r2SCAN run on Al2O3 (space group P-1, No. 2) finished: net magnetic moment μ = 0.00 μB/atom
r2SCAN+rVV10 run on Rb4Na3LiCa8I24 (space group Cm) finished: ΔEf = -1.72 eV atom⁻¹
r2SCAN run on KZr2Ir3Pd2Al2SbAs (space group P3m1) finished: theoretical Eg = 0.00 eV
r2SCAN run on AlAuPd6 (space group C2/m, No. 12) finished: volumetric mass density = 11.90 g/cc, formation energy ΔEcp relative to the most competing phases = 20 meV/atom, atomization energy per atom = 4.31 eV atom⁻¹, DOS at EF = 0.63 per eV per atom